Calculated properties

- PdPt$_{14}$Sn (space group Amm2): r2SCAN meta-GGA theoretical band-gap energy 0.00 eV
- EuBi$_{2}$O$_{4}$Br (space group P4/mmm): HSE06 hybrid DFT theoretical band-gap energy 2.23 eV